Simulation summary

RPBE ΔSCF on r2SCAN+rVV10 geometries gives a surface Ir atom (bonded to 9 Ir, and to Cl and Mo of the adsorbate; 1.1 Å below the adsorbate-free surface's top heavy atom) beside reacted MoCl5 (split into Cl4Mo (on Ir and O) and Cl (on Ir)) on Ir(111)-(2×2)-O (θ = 1/4, fcc sites) (areal coverage of 0.98 per square nanometer) (remark: its lab check passed, but had no case like this; other products may be lower) an Ir 4f7/2 BE (vs. EF, one-point calibration to experiment) of 60.48 eV and a XPS chemical shift of Ir 4f7/2 from the substrate component of -0.33 eV.
PBEsol at r2SCAN's lattice gives a N antisite on the Al site (N_Al) in AlN (aluminum nitride) (charge +3, Cs symmetry, local vibrational mode: the 2nd highest of 2) an ω_harm of 1032 cm-1.
r2SCAN molecular dynamics predicts that one impact of a neutral 50 eV Ar atom on clean (111)-oriented copper surface (incident axis tilted 55° from the surface normal, two top-layer Cu atoms 1.26 and 0.38 Å off axis, slab T = 0 K, depth from the top host atom (+ below, − above)) (remark: one trajectory, not a mean) has a projectile depth at 0.8 fs of -3.83 Å, a projectile depth at 5 fs of -3.46 Å, a projectile depth at 9.2 fs of -3.09 Å, a projectile depth at 13.4 fs of -2.71 Å, a projectile depth at 17.6 fs of -2.34 Å and a projectile depth at 21.8 fs of -1.98 Å.
r2SCAN+rVV10 gives the band of the Si-O stretch of OH bonded to Si (mixed with the motion of the slab's own bonds; the higher in wavenumber of 2 such; one mode per cell) at the reacting site after the step Mg-O-H* + HfCl4 → Mg-O-HfCl3* + HCl (earlier: MgCp2 binds at O-H and loses Cp as CpH, then H2O replaces the grafted group's Cp with OH, releasing CpH) on hydroxylated α-cristobalite SiO₂(101) (single silanols, 4.9 OH/nm²) (1.6 nm² surface cell) (remark: not checked against measurements; the product may have lower forms) an absolute IR intensity A per cell (E-field perpendicular to the surface) of 26 km/mol.